Simulation summary

MACE-MPA-0 (machine-learned potential) predicts that Cu substituting for Si in Mg2SiO4 (Fd-3m) (1 in 8) has a substitution energy of 8.73 eV.